Calculated properties

Pd3Sc in Pm-3m, on the lattice of ScAl3 | PET-OMat-S (machine-learned potential) | B0: 96 GPa
Hg4SSeTe2 in P3m1, +0.8% uniaxial strain along [0001] | PBE | energy relative to the unstrained structure: 0.333 meV/atom | axial stress under uniaxial loading (tensile positive): 0.406 GPa
KNaPt4S3Se3 in Cm, -0.8% biaxial strain in the (001) plane | PW91 | computed VBM–CBM gap: 1.03 eV
BWO in Cmce, -1% uniaxial strain along [001] | PBEsol | lattice parameter along the a axis: 5.391 Å | lattice parameter b: 16.73 Å | cell length c: 5.342 Å | density ρ: 9.621 g/cc | average nearest-neighbour interatomic distance: 2.051 Å | shortest center-to-vertex distance in the O coordination polyhedron: 1.892 Å [measured: unstrained Bi2WO6 (Pca21): density = 9.5 g/cm³]
ScSbSeTe2 in R3m, -3% biaxial strain in the (0001) plane, other dimensions held | PBE+D3(BJ) | energy relative to the unstrained structure: 18.19 meV/atom | average of the two in-plane principal stresses (tension taken as positive): -3.684 GPa
NbSTe in R3m | PBEsol | DOS within ~0.2 eV of EF: 1.065 states/eV per atom | mean magnitude of the group velocity on the Fermi surface: 2.013 10⁵ m/s
AlN3NbW in P-62m | PBE | DOS within ~0.4 eV of EF: 0.287 states/eV per atom | energy relative to the ordered P-6 structure: -8.180 meV/atom
HfS2Se2Sn in P3m1, +3% biaxial strain in the (0001) plane | HSE06@PBE | computed VBM–CBM gap: 1.31 eV
orthorhombic chromium orthovanadate in Cmcm | SCAN (remark: not the ground state; doubtful) | electron effective mass: 1.09 m₀
MoSi4W in C2/m, -4.5% biaxial strain in the (001) plane, other dimensions held | PET-MAD-S 1.6 (machine-learned potential) | energy relative to the unstrained structure: 98.69 meV/atom | average of the two in-plane principal stresses (tension taken as positive): -30.08 GPa
BiInTe3, sheet | HSE06+D4 (remark: doubtful) | ionization potential (IP): 5.51 eV
body-centered cubic titanium | PBE (remark: doubtful: the cell is unstable against strain in DFT) | C11: 91.89 GPa | C12: 113.5 GPa | C44: 40.58 GPa
AuCuSn2 in P-3m1 | TPSS | DOS within ~0.2 eV of EF: 0.319 states/eV per atom | mean magnitude of the group velocity on the Fermi surface: 11.52 10⁵ m/s
dwornikite (H2NiO5S), +2% uniaxial strain along [001], other dimensions held | PBE | magnetization M: 0.22 μB/atom
KAs4O6Br in P6/mmm, on the lattice of KAs4O6Cl | PBE | computed minimum direct energy gap: 3.078 eV
TmHg in Pm-3m | LDA | magnetization M: 0.61 μB/atom
Ge2HfO8Zr in I-4 | PBEsol | computed VBM–CBM gap: 3.88 eV
As3GaIn2 in Imm2 | PBEsol | E_f: -0.23 eV/atom
Ge9Si in I-4m2 | r2SCAN | average volume per atom: 22.6 A^3/atom
HfO6RuSr2 in I4/m, +2% biaxial strain in the (100) plane, other dimensions held | PBEsol | DOS within ~0.2 eV of EF: 0.278 states/eV per atom | spin polarization near the Fermi level: -94.79 % | maximum local spin moment: 1.387 μB | energy relative to the unstrained structure: 12.38 meV/atom | average of the two in-plane principal stresses (tension taken as positive): 7.812 GPa
Al3GaO6 in Cm, -0.8% uniaxial strain along [001] | PW91 | electron effective mass: 0.34 m₀
C3Ge2PbSi4 in P3m1 | MACE-MPA-0 (machine-learned potential) | lowest ω_opt(Γ) (< 0 if imaginary): 16.49 cm^-1
1T-hafnium diselenide, -0.5% uniaxial strain along [11-20] | PBE+D3(BJ) | strain averaged over the two transverse directions: 0.086 %
pyrophanite (MnTiO3) in R-3 | PBE+U | computed minimum direct energy gap: 2.823 eV